Computed values

| formula | space group | method | result |
|---|---|---|---|
| SnMoO4 | I41md | r²SCAN | density 6.54 g/cm³; energy above competing phases 70 meV/atom; cohesive energy 5.27 eV/atom; states at Fermi level 0.12 per eV per atom |
| InAsO3 | Pnma | r²SCAN | formation energy -1.51 eV/atom |